First-principles data

TaCr2 (space group #227), under uniaxial strain of +2% in the [111] direction by LAK → density of electronic states g(E) within roughly 0.2 eV on either side of the Fermi level 0.788 states/eV per atom, E_strain 4.543 meV per atom, applied uniaxial stress (σ > 0 for tension) 5.110 GPa
La2Ru2Zn (space group #71) by PBEsol → density of electronic states g(E) within roughly 0.2 eV on either side of the Fermi level 0.602 states/eV per atom, ħω_p (directional average) 3.516 eV, direction-averaged ρλ 18.80 10⁻¹⁶ Ω m²
PdPtGe (space group #186) by MS1 → density of electronic states g(E) within roughly 0.2 eV on either side of the Fermi level 0.337 states/eV per atom
SrAs3 (space group #12) by PBEsol → density of electronic states g(E) within roughly 0.2 eV on either side of the Fermi level 0.131 states/eV per atom
NbCuNi6 (space group #65), P = 4 GPa by r²SCAN → density of electronic states g(E) within roughly 0.2 eV on either side of the Fermi level 1.012 states/eV per atom
SrZrSb (space group #139) by PBEsol → density of electronic states g(E) within roughly 0.2 eV on either side of the Fermi level 0.917 states/eV per atom, Hill-averaged shear modulus G_H 28.85 GPa, isotropic Young's modulus in the Voigt–Reuss–Hill (VRH) scheme 71.92 GPa, stiffness matrix element C11 80.20 GPa, stiffness matrix element C12 47.08 GPa, stiffness matrix element C13 27.78 GPa
Mn2CrSn (space group #216) by SCAN → density of electronic states g(E) within roughly 0.2 eV on either side of the Fermi level 1.131 states/eV per atom, average Fermi velocity 2.900 10⁵ m/s, electron spin polarization in an energy window around E_F -55.66 %, largest single-site spin moment (m_max) 3.959 μB
Mg4PdAl (space group #97) by PBEsol → density of electronic states g(E) within roughly 0.2 eV on either side of the Fermi level 0.323 states/eV per atom
Sr2PtAu (space group #38) by r²SCAN → density of electronic states g(E) within roughly 0.2 eV on either side of the Fermi level 0.372 states/eV per atom, average Fermi velocity 6.228 10⁵ m/s
Y3PdAg2 (space group #164), at the lattice parameters of Y3PdZn2 by PBEsol → density of electronic states g(E) within roughly 0.2 eV on either side of the Fermi level 0.661 states/eV per atom
Sc3AlN (space group P63/mmc) by PBEsol → density of electronic states g(E) within roughly 0.2 eV on either side of the Fermi level 0.837 states/eV per atom, Hill-averaged shear modulus G_H 60.01 GPa, isotropic Young's modulus in the Voigt–Reuss–Hill (VRH) scheme 146.4 GPa, stiffness matrix element C11 190.1 GPa, stiffness matrix element C12 41.92 GPa, stiffness matrix element C13 28.37 GPa; vs measured: Sc3AlN (cubic, Pm-3m): Young's modulus = 249 GPa
BaRuAs (space group P4/nmm) by r2SCAN+D3(BJ) → density of electronic states g(E) within roughly 0.2 eV on either side of the Fermi level 0.622 states/eV per atom
A15 V3Si, ε = +1.6% along [111], all other strain components zero by PBEsol → density of electronic states g(E) within roughly 0.2 eV on either side of the Fermi level 1.521 states/eV per atom, E_strain 2.521 meV per atom, applied uniaxial stress (σ > 0 for tension) 4.324 GPa
Y3LiAl3Ge2 (space group #189) by optB88-vdW → density of electronic states g(E) within roughly 0.2 eV on either side of the Fermi level 0.404 states/eV per atom
Hf2WAl3 (space group R-3m), +3% uniaxial strain along [0001] by r²SCAN → density of electronic states g(E) within roughly 0.2 eV on either side of the Fermi level 0.579 states/eV per atom, E_strain 11.11 meV per atom, applied uniaxial stress (σ > 0 for tension) 6.849 GPa
BaPdAlSi2 (space group #107) by HSE06 → density of electronic states g(E) within roughly 0.2 eV on either side of the Fermi level 0.288 states/eV per atom, Hill-averaged shear modulus G_H 46.33 GPa, isotropic Young's modulus in the Voigt–Reuss–Hill (VRH) scheme 115.6 GPa, stiffness matrix element C11 142.3 GPa, stiffness matrix element C12 43.31 GPa, stiffness matrix element C13 47.17 GPa
LaZrSi3 (space group #194), at the lattice parameters of LaTaSi3 by HSE06 → density of electronic states g(E) within roughly 0.2 eV on either side of the Fermi level 0.192 states/eV per atom
Sc2HfZn (space group #123) by r²SCAN → density of electronic states g(E) within roughly 0.2 eV on either side of the Fermi level 0.912 states/eV per atom, average Fermi velocity 2.458 10⁵ m/s
ZrNiSi2 (space group #129) by r2SCAN+SOC → density of electronic states g(E) within roughly 0.2 eV on either side of the Fermi level 0.593 states/eV per atom
Ni5SiAs (space group #123), at the lattice parameters of Ni5GaAs by LAK → density of electronic states g(E) within roughly 0.2 eV on either side of the Fermi level 0.621 states/eV per atom
LiGdPtGe2 (space group #119) by r²SCAN → density of electronic states g(E) within roughly 0.2 eV on either side of the Fermi level 0.334 states/eV per atom, electron spin polarization in an energy window around E_F -11.42 %, Hill-averaged shear modulus G_H 56.42 GPa, isotropic Young's modulus in the Voigt–Reuss–Hill (VRH) scheme 143.6 GPa, stiffness matrix element C11 165.1 GPa, stiffness matrix element C12 57.34 GPa
Ru4NiPdAl4 (space group Amm2), -1.5% uniaxial strain along [001] by MS-PBEl → density of electronic states g(E) within roughly 0.2 eV on either side of the Fermi level 0.994 states/eV per atom
SrLaCu2P2 (space group #164), at the lattice parameters of SrLaPt2P2 by vdW-DF2 → density of electronic states g(E) within roughly 0.2 eV on either side of the Fermi level 0.358 states/eV per atom
2H-NbS2, under uniaxial strain of +1% in the [11-20] direction by r2SCAN+D3(BJ) → density of electronic states g(E) within roughly 0.2 eV on either side of the Fermi level 0.899 states/eV per atom, E_strain 1.034 meV per atom, applied uniaxial stress (σ > 0 for tension) 1.581 GPa
Zr4BN3 (space group #221) by HSE06 → density of electronic states g(E) within roughly 0.2 eV on either side of the Fermi level 0.271 states/eV per atom
ScRhPt2 (space group #123), ε = +2% along [100], all other strain components zero by r²SCAN → density of electronic states g(E) within roughly 0.2 eV on either side of the Fermi level 0.835 states/eV per atom, average Fermi velocity 4.309 10⁵ m/s, E_strain 5.972 meV per atom, applied uniaxial stress (σ > 0 for tension) 6.043 GPa
RuIr2Cu (space group #123) by OFR2 → density of electronic states g(E) within roughly 0.2 eV on either side of the Fermi level 0.788 states/eV per atom, average Fermi velocity 4.936 10⁵ m/s
Zr2RuRh (space group #225) by MS-PBEl → density of electronic states g(E) within roughly 0.2 eV on either side of the Fermi level 0.791 states/eV per atom, average Fermi velocity 4.076 10⁵ m/s
Y2AuO2 (space group I4/mmm) by optB88-vdW → density of electronic states g(E) within roughly 0.2 eV on either side of the Fermi level 0.201 states/eV per atom
Ta2Co (space group I4/mcm), +1% biaxial strain in the (110) plane by vdW-DF-cx (remark: doubtful: the average over energy may be far from the value at the Fermi level itself, and can even change the other way) → density of electronic states g(E) within roughly 0.2 eV on either side of the Fermi level 0.872 states/eV per atom
Ti3Pt (space group Pm-3n) by r²SCAN → density of electronic states g(E) within roughly 0.2 eV on either side of the Fermi level 1.193 states/eV per atom
IrPd3Cu4 (space group #123) by r²SCAN → density of electronic states g(E) within roughly 0.2 eV on either side of the Fermi level 0.889 states/eV per atom